Simulation summary

Within ωB97M-V//ωB97X-D3(BJ), the reactant complex of the gas-phase ligand exchange TaI5 + BH3 → TaHI4 + BH2I (singlet) (remark: not checked against measurements) is found to have an enthalpy at 298 K relative to the separated reactants of -26.7 kJ/mol.

Within r²SCAN-D4//ωB97X-D3(BJ), Br atom loss from gaseous LaCl2Br to form LaCl2 (remark: not checked against measurements) is found to have a bond dissociation energy at 0 K of 4.66 eV.

Within r²SCAN+rVV10, the etch step (*Si)SiBr3 → *SiBr + SiBr2(g) (SiBr2 leaving; once the site has reacted with 2 HBr) on Si(100)-(2×1), with one Br on each dimer atom (1.18 nm² cell) (remark: this method missed its lab check on desorption; includes the strain of a crowded layer) is found to have a reaction energy (to the separated products) of 0.55 eV and a desorption energy of the gaseous product of 0.44 eV.

Within rev-vdW-DF2, NiCl adsorbed on (110)-oriented, Al/Ni-terminated NiAl after prior adsorption of 6.4 CH per nm² (supercell area of 0.94 nm²) (remark: the surface itself rearranges; the layer rearranges into a lower form than its reference) is found to have a net Bader charge on the adsorbate of -0.48 e, a work function change on adsorption of 0.19 eV and a highest harmonic wavenumber of the adsorbate of 325 cm-1.

The (Li_Zn–N_O) defect complex in ZnO (charge -1, C3v symmetry, local vibrational mode: the 2nd highest of 4, 2-fold degenerate, in a phonon gap) was studied in r2SCAN meta-GGA, where its share of the mode's kinetic energy (on an O 1.93 Å from the defect's Li, the highest in share of 3 such) equals 0.15, its share of the mode's kinetic energy (on an O 1.93 Å from the defect's Li, the 2nd highest in share of 3 such) equals 0.14, its share of the mode's kinetic energy (on the defect's Li) equals 0.12, its share of the mode's kinetic energy (on the defect's N) equals 0.12, its share of the mode's kinetic energy (on an O 1.93 Å from the defect's Li, the 3rd highest in share of 3 such) equals 0.07 and its share of the mode's kinetic energy (on a nearby Zn, the highest in share of 4 such) equals 0.04.

Within PBE0-D3(BJ)//ωB97X-D3(BJ), the gas-phase dissociative electron attachment e⁻ + MoCl(OH) → MoCl + OH⁻ (remark: not checked against measurements) is found to have a thermochemical threshold energy at 0 K of 2.35 eV.

Within rev-vdW-DF2, the reaction Mo((CH3)3CN)(NH2)* → Mo((CH3)3CN)(NH)* + H* on Mo/N-terminated β-Mo2N(001) (remark: this method puts whole depositions too far uphill; the program warned about an electronic state) is found to have a reaction energy (each species adsorbed separately) of -0.01 eV.

gaseous Pd(NH2) (name: amidopalladium) was studied in ωB97M-V//ωB97X-D3(BJ) (remark: not checked against measurements), where its adiabatic ionization energy equals 7.75 eV.

Within r²SCAN+rVV10, H2O adsorbed on a full inhibitor layer of acetic acid (bound by AcOH + OH* → C2H3O2* + H2O; 4.5 per nm²) on hydroxylated m-ZrO2(-111) with 4.5 × 10¹⁴ bridging OH/cm² (surface cell area 1.33 nm²) is found to have a change in the cell's dipole moment on adsorption (positive if its positive end points outward) of 0.06 e Å, a zero-point correction to the adsorption energy of 0.12 eV and a harmonic entropy of adsorption (250 °C, 1 bar) of -151 J/(mol K).

Within LAK on r²SCAN geometries, an O atom (bonded to 2 In and 1 Ga; 3.62 Å from the defect) at interstitial H (charge +1; as a hydroxyl; nearest metals Zn at 2.2 Å, Zn at 2.6 Å, In at 2.6 Å, In at 2.7 Å and In at 2.8 Å) in a-InGaZnO (In:Ga:Zn = 4:2:3) (remark: such values missed their lab check; a learned potential made the glass) is found to have a quadrupole coupling C_Q of ¹⁷O of 5.57 MHz.

Within RPBE, SrTiO3 (space group No. 221) (cubic perovskite lattice, sheared along [100] on the (001) plane, other strains unconstrained) (remark: not checked against measurements; in r2SCAN the structure is unstable, or nearly so, even before it's strained; earlier instabilities weren't tested) is found to have an engineering shear strain at the peak stress of 29.5 %.

Within r²SCAN+rVV10, wz-BeO with a cation-site Zn concentration of 50% (fully relaxed, single Be24Zn24O48 SQS) (remark: not checked against measurements) is found to have an electromechanical coupling kt² of 5.1 %.

Within LAK on r²SCAN geometries, a Ga atom (bonded to 4 O at 1.79 to 1.90 Å) in a-InGaZnO (In:Ga:Zn = 2:1:1) (quenched, defect-free, sample ID 7) (remark: such values missed their lab check; a learned potential made the glass) is found to have a quadrupole coupling C_Q of ⁷¹Ga of -16.0 MHz.

Within r²SCAN ΔSCF on r²SCAN+rVV10 geometries, an O atom (in C4FeO4; bonded to C; one of 4 alike) of reacted Fe(CO)5 (split into C4FeO4 (on Cu) and CO (on Cu)) on Cu(111) (clean surface) (surface concentration Γ = 1.14 nm⁻²) (remark: not checked against measurements; other products may be lower) is found to have a core-level O 1s binding-energy shift (relative to O bonded to C in gaseous Fe(CO)5, the mean over its unlike such atoms, after adding the adsorbate-free surface's work function) of -3.61 eV, an initial-state part of the O 1s shift (relative to O bonded to C in gaseous Fe(CO)5, the mean over its unlike such atoms, after adding the adsorbate-free surface's work function) of -0.67 eV and a final-state (screening) part of the O 1s shift (relative to O bonded to C in gaseous Fe(CO)5, the mean over its unlike such atoms, after adding the adsorbate-free surface's work function) of -2.94 eV.

Within ωB97M-V/SMD//B3LYP-D4, Ge-H bond oxidation by H2O2 in water (SiGe cluster model Ge(GeH3)2(SiH3)-H) (one-step oxidation pathway at c_etchant = 1 M, model with 3 additional explicit H₂O) (remark: this method missed its lab check; B3LYP-D4 and ωB97M-V disagree, so the saddle may be misplaced; probably too high, as this functional overestimates saddles with a long O-O bond; ωB97M-V's barriers for Ge and SiGe are far above those from measured etch rates) is found to have a Gibbs energy barrier at 25 °C (largest rise from the reactants or any minimum reached first) of 156.5 kJ/mol, a log10 of the Eyring rate per bond in s⁻¹ (25 °C, 1 mol/L of etchant) of -14.6 and a log10 of the second-order Eyring rate constant per bond in L mol⁻¹ s⁻¹ (25 °C, dilute limit) of -14.6.

Within r²SCAN-D4//PBE0-D3(BJ), the gas-phase reaction Al(N(CH3)2)F2 → Al(CH3NCH2)F + HF (remark: not checked against measurements) is found to have a reaction enthalpy at 298 K of 383.5 kJ/mol.

an O vacancy with added NH near the interface of amorphous HfO2 on amorphous InGa3Zn2O8 (z = 0.7 Å into amorphous InGa3Zn2O8, with z = 0 at interface 1) was studied in HSE06 hybrid DFT (remark: one site in one model; the passivant doesn't stay bonded at the defect), where its net spin moment (charge state +3) equals 1 μB and its largest Hirshfeld spin of one atom, on N (charge state +3) equals 0.63 μB.

the Hf–O scission reaction between H3PO4 and a water-solvated hafnium silicate cluster (Hf(OH)3-OSi(OH)3) (3 additional explicit water molecules, 1 M etchant, pathway in which the metal first binds the incoming group) was studied in PBE0-D3(BJ)/SMD//B3LYP-D4 (remark: this method missed its lab check; the change with temperature is unreliable; the metal has fewer neighbors than in many solids, so may react far more easily than its film; the metal may hold too few waters; ωB97M-V's barriers on metals are below measured ones; forms with a further bridge, which can be much lower, were left out), where its log10 of the Eyring rate per bond in s⁻¹ (80 °C, 1 mol/L of etchant) equals 4.0 and its log10 of the Eyring rate per bond in s⁻¹ (160 °C, 1 mol/L of etchant) equals 5.5.

Within PW6B95-D3(BJ)//ωB97X-D3(BJ), the gas-phase protolysis Rh(cod)Cp + HCOOH → Rh(HCOO)(cod) + CpH (cod: 1,5-cyclooctadiene) (remark: the same calculation in ωB97M-V missed its lab check on activation energies; part of the path wasn't followed, so the barrier may be higher) is found to have an activation enthalpy at 298 K (from separated reactants, singlet path) of 102.0 kJ/mol.

Within r2SCAN meta-GGA, C on Si's site near the interface of nitrided SiO2 on 4H-SiC(11-20) (2.3 Å into the 4H-SiC from interface 2, at a site bonded to 3 C + 1 N) (remark: one site in one model; one charge is only metastable; the same calculation in HSE06 missed its lab check) is found to have a transition level above valence band of 4H-SiC (+1/0) of -0.53 eV, a transition level above valence band of 4H-SiC (0/-1) of 2.68 eV and a transition level above valence band of 4H-SiC (-1/-2) of 2.98 eV.

Bi on Si's site in 4H-SiC (space group P63mc) (4H polytype, hexagonal (h) Si site, charge +1, no free-carrier scattering, 1e20 defects/cm³, averaged over directions) was studied in r²SCAN + T-matrix and Boltzmann transport (remark: this method missed its lab check on dopants that give free carriers; the defect's scattering is probably a little low), where its lattice thermal conductivity at 300 K (free paths limited by boundaries to 20 nm) equals 25.8 W/(m K), its lattice thermal conductivity at 300 K (free paths limited by boundaries to 100 nm) equals 55.0 W/(m K) and its lattice thermal conductivity at 300 K (free paths limited by boundaries to 1000 nm) equals 83.8 W/(m K).

An O atom (neighbours Zn at 1.94 Å (which has 4 O), Zn at 1.95 Å (4 O), Zn at 2.06 Å (5 O), In at 2.51 Å (6 O); 3.32 Å from the defect) at an O vacancy (charge 0; the missing O was bonded to 2 In and 2 Zn; nearest metals In at 1.7 Å, Zn at 1.8 Å, In at 2.4 Å, Ga at 3.0 Å and Zn at 3.5 Å) in non-crystalline InGaZnO4 (spectrum broadened by 1 eV, photon energies calibrated using the experimental ZnO peak) was studied in r²SCAN with a full core hole (remark: not checked against measurements; a learned potential made the glass; includes a lasting rearrangement of the glass), where its peak cross-section of the O K-edge absorption (1st of 2 peaks) equals 0.85 Mb and its peak cross-section of the O K-edge absorption (2nd of 2 peaks) equals 1.04 Mb.

an isolated neutral Kr–Ru atom pair (lowest-energy state found, with respect to the isolated atoms) was studied in scalar-relativistic PBE0 (remark: not checked against measurements), where its interaction energy (2.4 Å apart) equals 0.795 eV, its interaction energy (2.6 Å apart) equals 0.389 eV, its interaction energy (2.8 Å apart) equals 0.196 eV, its interaction energy (3 Å apart) equals 0.100 eV and its interaction energy (3.25 Å apart) equals 0.041 eV.

Within ωB97M-V//ωB97X-D3(BJ), the gas-phase ion-pair formation e⁻ + InMe(OH) → InMe⁺ + OH⁻ + e⁻ (remark: not checked against measurements) is found to have a thermochemical threshold energy at 0 K of 8.14 eV.